Calculated properties

Crystal & Space group & Functional & Average Bader volume of Sr [Å3] & Average Bader volume of Pt [Å3] & Average Bader volume of Ge [Å3] & Average Bader volume of As [Å3] \\
\hline
Pt6Sr2GeAs & C2/m, No. 12 & r²SCAN & 18.7 & 23.5 & 14.7 & 16.6 \\